PmSI (R3̄m, #166) was studied in r2SCAN+rVV10, where its hole mass (in the ab plane) equals 1.2 m_e and its hole mass (along c) equals 0.59 m_e.